With r²SCAN+rVV10, we obtain for the band of the Si-H stretch of SiH bonded to Ge and two Si (one mode per cell) at the reacting site after the step B2H6(g) → BH3* + BH3(g) (at two bonded surface atoms (bare Ge and bare Ge)) on otherwise H-passivated (110) surface of Si (supercell cross-section 1.3 nm²) (remark: not checked against measurements; the product may have lower forms) an infrared intensity per cell for polarization perpendicular to the surface of 7.3 km/mol.
Calculations on the band of the twist of CH2 bonded to C and N (mixed with the rock of CH3 bonded to C; the lower in wavenumber of 2 such; one mode per cell) at the reacting site before the step O-SiH2(NEt2)* + H2O → O-SiH2(OH)* + HNEt2 (earlier: SiH2(NEt2)2 binds at O-H and loses NEt2 as HNEt2) on amorphous InGaZnO4 with a surface OH density of 6.9 nm⁻² (supercell cross-section 1.2 nm²) with DFT-PBEsol (remark: not checked against measurements; one small patch, and a learned potential made the glass; rough, from few k-points) yield an infrared band strength per cell, summed over the two in-plane axes of 7.5 km/mol.
Calculations on the band of the Hf-O stretch of OH bonded to Hf (mixed with the bend of OH bonded to Hf; the higher in wavenumber of 2 such; one mode per cell) at the reacting site before the step Hf-O-H* + HfCl4 → Hf-O-HfCl3* + HCl (earlier: HfCl4 binds at O-H and loses Cl as HCl, then H2O replaces the grafted group's Cl with OH, releasing HCl (three times)) on α-cristobalite SiO2(101) with 4.9 single silanols per nm² (1.6 nm² cell) with DFT-PBEsol (remark: not checked against measurements; less sure, as it couples to atoms that were held) yield an infrared intensity per cell for polarization perpendicular to the surface of 0.9 km/mol.
Calculations on the band of the Si-N stretch of NH2 bonded to Hf and Si (one mode per cell) at the reacting site after the step N-H* + HfCl4 → N-HfCl3* + HCl on a-Si3N4 with 4.3 NH2 sites/nm² and 4.3 NH sites/nm² (supercell cross-section 1.2 nm²) with r²SCAN+rVV10 (remark: not checked against measurements; one small patch, and a learned potential made the glass; the product may have lower forms) yield an infrared intensity per cell for polarization perpendicular to the surface of 6.6 km/mol.
With r²SCAN+rVV10, we obtain for the band of the O-H stretch of OH bonded to Hf (one mode per cell) at the reacting site before the step O-H* + Si(nPr)Cl3 → O-Si(nPr)Cl2* + HCl on hydroxylated m-HfO2(-111) with 2.3 terminal and 2.3 bridging OH groups per nm² (supercell cross-section 1.3 nm²) (remark: not checked against measurements) an infrared intensity per cell for polarization perpendicular to the surface of 13 km/mol.
With rev-vdW-DF2, we obtain for the band of the C-O stretch of CO bonded to Mo (the lower in wavenumber of 2 such; 4 modes per cell) at the reacting site after the step Mo(CO)6 → Mo(CO)5* + CO* on clean Al(111) (supercell cross-section 1.1 nm²) (remark: not checked against measurements; the product may have lower forms) an infrared intensity per cell for polarization perpendicular to the surface of 42 km/mol.
Calculations on the band of the Al-O stretch of OH bonded to two Al (3 modes per cell) at the reacting site after the step O-H* + HfI4 → O-HfI3* + HI on (0001)-oriented α-Al2O3 with a hydroxylated surface (15.3 bridging OH sites/nm²) (supercell cross-section 1.4 nm²) with r²SCAN+rVV10 (remark: not checked against measurements; the product may have lower forms; less sure, as it couples to atoms that were held) yield an infrared intensity per cell for polarization perpendicular to the surface of 27 km/mol.
Calculations on the band of the bend of CH bonded to two C and Mo (mixed with the C-C stretch of CH bonded to two C and Mo; bend of CH bonded to two C and two Mo; the higher in wavenumber of 2 such; one mode per cell) at the reacting site before the step C5H5* → C5H4* + H* (earlier: Cp is adsorbed alone) on clean Mo(110) (supercell cross-section 1.1 nm²) with r²SCAN+rVV10 (remark: not checked against measurements) yield an infrared intensity per cell for polarization perpendicular to the surface of 0.0 km/mol.
Calculations on the band of the umbrella of CH3 bonded to N (mixed with the antisymmetric deformation of CH3 bonded to N; 7 modes per cell) at the reacting site after the step Hf(NMe2)4 → Hf(NMe2)3* + NMe2* on Ru(0001) with hcp-site O at one-quarter-monolayer coverage in a (2×2) arrangement (supercell cross-section 1.0 nm²) with DFT-PBEsol (remark: not checked against measurements; the product may have lower forms) yield an infrared intensity per cell for polarization perpendicular to the surface of 2.3 km/mol.
Calculations on the band of the Mo-O stretch of O bonded to Mo (one mode per cell) at the reacting site after the step MoO2Cl* → MoO2* + Cl* (earlier: MoO2Cl2 dissociates at its bond to Cl) on unpassivated Ge(100) reconstructed into asymmetric dimers with p(2×2) periodicity (supercell cross-section 1.3 nm²) with DFT-PBEsol (remark: not checked against measurements; the product may have lower forms) yield an infrared intensity per cell for polarization perpendicular to the surface of 4.1 km/mol.
Calculations on the band of the antisymmetric La-O stretch of O bonded to Hf and three La (one mode per cell) at the reacting site after the step HfCl4 → HfCl3* + Cl* on bare hexagonal La2O3(0001) (1.2 nm² cell) with DFT-PBEsol (remark: not checked against measurements; other bonds also changed, which the equation doesn't show; the product may have lower forms; less sure, as it couples to atoms that were held) yield an infrared intensity per cell for polarization perpendicular to the surface of 9.7 km/mol.
Calculations on the band of the umbrella of CH3 bonded to Pt (the lower in wavenumber of 2 such; 2 modes per cell) at the reacting site after the step Pt(MeCp)Me3 → C9H15Pt* + H* (Pt(MeCp)Me3 dissociates at a C-H bond of the ring's methyl) on clean Ir(111) (supercell cross-section 1.0 nm²) with r²SCAN+rVV10 (remark: not checked against measurements; the product may have lower forms) yield an infrared intensity per cell for polarization perpendicular to the surface of 0.1 km/mol.